{"compound": "Sc4Hf2AlInC2", "space_group": "#139", "method": "DFT (r2SCAN)", "computed band gap [eV]": 0.0}
{"compound": "FrCsPb2F6", "space_group": "Fm-3m", "system": "-2.4% biaxial strain in the (111) plane, other dimensions held", "method": "hybrid DFT (HSE06)", "computed band gap [eV]": 3.7}
{"compound": "Zn5S2Se2Te", "space_group": "#119", "method": "DD-PBE0+SOC", "computed band gap [eV]": 1.9}
{"compound": "Pb3SnSe4", "space_group": "#123", "method": "GW (G₀W₀@r2SCAN)", "remark": "doubtful: the gap is so narrow that the bands may be crossed or inverted", "computed band gap [eV]": 0.1}